- trigonal IrCoCu2Al6 in P3m1: r²SCAN+rVV10 formation energy per atom -0.49 eV atom⁻¹
- rhombohedral TiW2Mo4Al in R-3m, neutral Ti vacancy, supercell of 32 atoms: r²SCAN electronic DOS in a window of about ±0.4 eV centered on the Fermi energy 0.825 states/eV per atom